First-principles data

When In2GaAlN4 (space group No. 44) is calculated with TPSSh, the calculated smallest direct gap is 1.260 eV.
When MoTa2Nb4 (space group No. 12) is calculated with PET-OMat-S (machine-learned potential), the bulk modulus is 184 GPa.
When IrPb (space group No. 194) is calculated with r2SCAN+rVV10, the density of states within about 0.2 eV of the Fermi level is 0.430 states/eV per atom and the mean Fermi velocity is 6.933 10⁵ m/s.
We ran DFT-PBEsol on Sn5SSe4 (space group C2/m) and found that its bulk modulus is 57 GPa.
When Sc8VCu2 (space group No. 12) is calculated with DFT-PBEsol, the density is 4.020 g/cm³, the mean distance to the nearest neighbour is 2.631 Å, the lattice constant a is 15.78 Å, the lattice constant b is 4.725 Å, the lattice constant c is 6.312 Å and the β of the conventional cell is 109.3 °.
We ran DFT (LDA) on Ni2Mn (space group No. 164) (remark: not the ground state) and found that its lowest optical phonon at the zone centre (negative if imaginary) is 97.68 cm⁻¹.
We ran DFT (r2SCAN) on Sr3Tl (space group No. 123) and found that its bulk modulus is 18 GPa.
When ScNiBi2 (space group No. 129) (under an applied pressure of 0.5 GPa) is calculated with PET-OMat-S (machine-learned potential), the volume is 22.4 Å³/atom.
We ran PET-MAD-S 1.6+D3(BJ) (machine-learned potential) on C4H6Cl10Sn4 (space group No. 2) (remark: without LO-TO splitting) and found that its top optical phonon is 3115 cm-1.
We ran hybrid DFT (HSE06) on CsZrI3 (space group No. 194) (at the lattice parameters of CsTiI3) and found that its calculated band gap is 0.00 eV.
When La6InSe8 (space group Fm-3m) is calculated with PET-OMat-S (machine-learned potential) (remark: without LO-TO splitting), the top optical phonon is 173 cm-1.
When tantalum pentoxide (Ta2O5) (space group No. 12) (biaxially strained by -0.75% in the (010) plane) is calculated with LAK, the mean electron mass is 0.75 m_e.